Computed values

orthorhombic Al1 Nb1 O4(010) surface (space group P21212, No. 18) (9.9 Å film) was studied in PBEsol, where its surface energy γ equals 1.25 J/m².
tetragonal Cu1 Sn4(100) surface (space group P4/nbm, No. 125) (9.4 Å film) was studied in PBEsol, where its surface energy γ equals 0.68 J/m².
Within SG4, trigonal Mo4 Ta2 W3(11-20) surface (space group P-3m1, No. 164) (8.9 Å film) (remark: doubtful: it includes the strain energy of another functional's geometry) is found to have a surface energy γ of 3.37 J/m².
Within PBEsol, the (101) surface of CoPd4Al5 (space group P4/mmm) (5.8 Å film) is found to have a surface energy γ of 2.01 J/m².
The (101) surface of Ta5Mo4Pt (space group P4/mmm) (12.6 Å film) was studied in r²SCAN+SOC (remark: doubtful: it includes the strain energy of another functional's geometry), where its surface energy γ equals 3.19 J/m².
rhombohedral As2 Mg1 Sn2(11-20) surface (space group R-3m, No. 166) (6.1 Å film) was studied in rVV10, where its surface energy γ equals 0.65 J/m².
Within PET-OMat-S (machine-learned potential), orthorhombic Ni2 Sc2 Si1(100) surface (space group Immm, No. 71) (3.9 Å film) is found to have a surface energy γ of 1.71 J/m².
The (11-20) surface of Y2SSeH2 (space group P-3m1) (9.4 Å film) was studied in PET-OMAD-S (machine-learned potential), where its surface energy γ equals 1.21 J/m².
tetragonal Si2 Ti2 V1(100) surface (space group P4/mbm, No. 127) (6.4 Å film) was studied in vdW-DF2 (remark: doubtful: it includes the strain energy of another functional's geometry), where its surface energy γ equals 2.13 J/m².
monoclinic Ge1 O2(010) surface (space group Cc, No. 9) (8.9 Å film) was studied in r2SCAN (remark: doubtful: the cells may differ in a second way, such as a distortion that only some of them made, so their differences needn't come from the stated change), where its surface energy γ equals 0.79 J/m².
Within r²SCAN+rVV10, rhombohedral Ni1 Ru1 Si2 Ta2(11-20) surface (space group R3m, No. 160) (10.2 Å film) is found to have a surface energy γ of 2.83 J/m².
tetragonal Ag1 La2 Sc1(110) surface (space group P4mm, No. 99) (5.0 Å film) was studied in r²SCAN+SOC (remark: doubtful: it includes the strain energy of another functional's geometry), where its surface energy γ equals 0.80 J/m².